formula  system  theory  remark  result
the gas-phase dissociative electron attachment e⁻ + Zr(OH)3 → Zr(OH)2⁻ + OH  -  r2SCAN-D4//ωB97X-D3(BJ)  not checked against measurements  thermodynamic energy threshold E_thr at 0 K 5.17 eV
amorphous InGaZnO_x (In/Ga/Zn molar ratio 3/1/2)  O atom (bonded to 1 In, 1 Ga and 2 Zn; 2.90 Å from the defect) at an O vacancy holding one H (charge +1; as H on metal; the missing O was bonded to 2 In and 1 Ga; nearest metals Ga at 1.8 Å, In at 2.2 Å, In at 2.4 Å, Ga at 3.4 Å and Zn at 3.5 Å)  r2SCAN  not checked against measurements; a learned potential made the glass; without the cell's charged background, about 0.2 eV higher per unit of positive charge; with the core hole its sign may differ  initial-state oxygen 1s core-electron binding energy minus its mean value in the film without defects 1.30 eV; O 1s BE shift (initial state only, same atom, defective minus pristine) 0.35 eV
CCOH adsorbed on the Ru(10-15) surface  -  rev-vdW-DF2  -  net adsorbate charge (Bader partitioning of the electron density) -0.73 e; adsorption-induced work function change at a coverage of one adsorbate per 1.35 nm² -0.03 eV; highest harmonic wavenumber of the adsorbate 3507 cm-1
CH adsorbed on Ir(111) with an C precoverage of 3.9 nm⁻²  1.03 nm² cell  rev-vdW-DF2  this method missed its lab check on clean surfaces; the search may have missed a lower arrangement of the layer  formation energy relative to CH4(g) and H2(g) 0.88 eV; change in adsorption energy relative to the clean surface (positive = weaker binding) 0.47 eV